Computed values

crystal	symmetry	system	functional	remark	result
HfSiC2	Cm	-	PBEsol	-	formation energy per atom -0.07 eV per atom
CdBe₃Se₂Te₂	Pm	-	BLYP+D3	-	direction-averaged hole mass mh (harmonic mean) 0.316 m_e
Nb4BPO2	P-3m1	-	SevenNet-l3i5 (machine-learned potential)	-	elastic modulus C44 77.40 GPa
ScAl5N6	R3	+3% biaxial strain in the (11-20) plane, other dimensions held	LDA	-	mean nearest-neighbour (NN) spacing 1.926 Å; min. N–1NN distance 1.889 Å; largest N–ligand distance in the first coordination shell 2.092 Å
Ge3N4	I-43d	-2.25% biaxial strain in the (110) plane	PBE	-	electron effective mass m* 0.21 m_e
LiPt₂ intermetallic	Fd3̄m	-	PBEsol	doubtful	electronic density of states near the Fermi level (within about 0.2 eV) 0.383 states/eV per atom
LaScO3	I4/mcm	-	PBE	-	electron effective mass m* 0.90 m_e
hafnium zirconium nitride (HfZrN₂)	P4/nmm	-	PBE	-	density ρ 10.35 g/cm^3; mean nearest-neighbour (NN) spacing 2.265 Å; cell length a 3.231 Å; unit cell dimension c 9.154 Å; mean distance d_avg of the 6 nearest atoms from the Zr site 2.295 Å